DFT results

| formula | theory | remark | log₁₀ of the desorption rate coefficient in s⁻¹ at 200 °C | log₁₀ of the desorption rate coefficient in s⁻¹ at 300 °C | log₁₀ of the desorption rate coefficient in s⁻¹ at 400 °C |
|---|---|---|---|---|---|
| AlCl3/Ru(0001) | detailed balance with unit sticking on optB88-vdW//rev-vdW-DF2 | the same calculation in rev-vdW-DF2 missed its lab check on binding energies; some starts fell apart, so it may be short-lived | -7.5 | -3.4 | -0.6 |